DFT results

AlAsGa2InP3 (space group Pm) by PET-OMat-S (machine-learned potential) -> Voigt–Reuss–Hill shear modulus 39.96 GPa, isotropic Young's modulus in the Voigt–Reuss–Hill (VRH) scheme 100.3 GPa, ΔH_mix relative to InGa3P3As (Pm) and InAl3P3As (Pm) -1.739 meV/atom, Poisson's ratio (Voigt–Reuss–Hill average) 0.255, theoretical Vickers hardness (Hv, empirical model) 6.034 GPa, vL (polycrystal) 5.463 km s⁻¹